Calculated properties

| formula | space group | case | functional | remark | result |
|---|---|---|---|---|---|
| RuNi2Cu2 intermetallic | No. 166 | (11-20) slab, 6.4 Å thick | PBEsol+SOC | - | density of states within about 0.2 eV of the Fermi energy 1.139 states/eV per atom; largest atomic spin magnetic moment 0.381 μB; largest orbital moment magnitude on any atom 0.025 μB |
| TiCo3 | R-3m | (0001) surface, 18.4 Å film | PBEsol | - | density of states within about 0.2 eV of the Fermi energy 1.250 states/eV per atom; spin polarisation of the electronic states near the Fermi level -48.25 %; largest atomic spin magnetic moment 1.308 μB |
| Sc3HfC2S2 | No. 156 | (11-20) slab, 6.8 Å thick | PBEsol | - | density of states within about 0.2 eV of the Fermi energy 0.344 states/eV per atom |
| ScAuAg | - | (110) film, about 7 Å thick, with Pd for the outermost Ag | optB88-vdW | - | density of states within about 0.2 eV of the Fermi energy 0.662 states/eV per atom |
| TiMnFeCo intermetallic | No. 216 | (110) slab, 8.1 Å thick | r²SCAN | doubtful | density of states within about 0.2 eV of the Fermi energy 0.708 states/eV per atom; spin polarisation of the electronic states near the Fermi level -26.57 %; largest atomic spin magnetic moment 3.666 μB |
| TiTaO4 | P2/c | (010) surface, 16.9 Å film | r²SCAN+D3(BJ)-ATM | - | density of states within about 0.2 eV of the Fermi energy 0.164 states/eV per atom; spin polarisation of the electronic states near the Fermi level 99.77 %; largest atomic spin magnetic moment 0.724 μB |
| scandium palladium silicide ScPdSi | - | slab cut parallel to the (11-20) plane, thickness: approx. 11 Å, indexing: ordered cell, substitution: Ni for outermost Pd | HSEsol | - | density of states within about 0.2 eV of the Fermi energy 0.348 states/eV per atom |
| aluminum silicide Al5Si | No. 189 | (10-10) slab, 8.4 Å thick | HSE12s | - | density of states within about 0.2 eV of the Fermi energy 0.384 states/eV per atom |